DFT results

DFT-LDA predicts that Mn₅SeTe₄ (I4̄m2) (FM) has an electronic density of states near the Fermi level (within about 0.4 eV) of 0.920 states/eV per atom, a spin polarization P close to the Fermi level of -49.53 % and a maximum local spin moment of 4.109 Bohr magnetons. BLYP predicts that In₂Sr₄P (I4₁/amd) has an electronic density of states near the Fermi level (within about 0.4 eV) of 0.629 states/eV per atom. SCAN predicts that CuAsN₂ (P1) has an electronic density of states near the Fermi level (within about 0.4 eV) of 0.428 states/eV per atom. GGA-PBEsol predicts that Ni₂Co₂GeSi (P4/mmm) has an electronic density of states near the Fermi level (within about 0.4 eV) of 0.911 states/eV per atom. r²SCAN gives BiSnIn (Fddd) an electronic density of states near the Fermi level (within about 0.4 eV) of 0.486 states/eV per atom. r²SCAN gives AuNi₄Mn (P1̄) (constrained to the MnPd₄Au lattice) an electronic density of states near the Fermi level (within about 0.4 eV) of 0.992 states/eV per atom, a spin polarization P close to the Fermi level of -61.86 % and a maximum local spin moment of 4.427 Bohr magnetons. HSE predicts that Ba4Zn6TlInSn8 (I-42m) (remark: doubtful) has an electronic density of states near the Fermi level (within about 0.4 eV) of 0.195 states/eV per atom. r²SCAN-L gives In₂AuPt₁₁Sc₂ (I4/mmm) an electronic density of states near the Fermi level (within about 0.4 eV) of 0.540 states/eV per atom. r²SCAN+D3(BJ) predicts that C₄H₆Se₄ (P2₁/c) has an electronic density of states near the Fermi level (within about 0.4 eV) of 0.154 states/eV per atom. rev-vdW-DF2 gives NbWSn2Te8 (Pmm2) an electronic density of states near the Fermi level (within about 0.4 eV) of 0.615 states/eV per atom. WC predicts that Ru4NiPt3Al8 (I4/mmm) has an electronic density of states near the Fermi level (within about 0.4 eV) of 0.218 states/eV per atom. DFT-LDA predicts that VSn2 (Fddd) has an electronic density of states near the Fermi level (within about 0.4 eV) of 0.716 states/eV per atom.